crystal	space group	theory	formation energy [eV per atom]
CsAgMoS4	I-4, #82	r2SCAN+rVV10	-0.79
Bi2Sb3P3	P-1	r2SCAN+rVV10	0.04